Calculated properties

Formula & Symmetry & System & expt. & Functional & Remark & Result \\
\hline
hexagonal WMo2C3 & P-6m2, no. 187 & - & - & DFT-r2SCAN & - & DOS near EF (about ±0.4 eV) 0.196 states/eV per atom \\
tetragonal KNa3In2Al2 & P-4m2, no. 115 & - & - & DFT-PBEsol & - & DOS near EF (about ±0.4 eV) 0.219 states/eV per atom \\
rhombohedral Mn2CoCuSb2 & R3m, no. 160 & neutral Co vacancy, 24-atom cell, from the pure elements & - & DFT-PBEsol & doubtful: it includes the strain energy of another functional's geometry & E_form 1.15 eV \\
orthorhombic Fe & Cmcm, no. 63 & - & Fe (phase not stated): band gap 0 eV (a metal, no gap) & DFT-PBE & doubtful & computed band gap 0.00 eV \\
Li2ClF & P4/mmm & - & - & DFT (LDA) & - & ΔH_mix relative to LiF (Fm-3m) and LiCl (Fm-3m) 203.0 meV atom⁻¹ \\
cubic perovskite RbMnF3 & - & substitutional Cr on the Mn site, 1 in 8 & - & PBE+U & doubtful & computed largest Eg near the Fermi energy 2.151 eV \\
(110) zinc-blende SiGe surface & - & 9.9 Å film, hydrogen-capped & - & DFT (LDA) & - & electron affinity 3.26 eV \\
hexagonal HfTiSbP & P63mc, no. 186 & - & - & PET-OMat-S (machine-learned potential) & - & elastic constant C44 103.7 GPa \\